DFT-r2SCAN predicts that N segregated to the coincidence interface between W(001) and TiN(001) (site of lowest segregation energy, one solute atom per 0.80 nm², near-coincidence match of 8:9 surface cells, in-plane rotation 45°, misfit accommodated by straining TiN -0.2% and -0.2%) (remark: an idealized interface, with no sites tried inside the TiN) has a nearest W neighbour distance from the N solute of 1.94 angstrom, a nearest Ti neighbour distance from the N solute of 2.21 angstrom, a Bader charge on the N solute atom of -1.57 e and an atomic volume of the N solute (Voronoi) of 11.0 Å^3.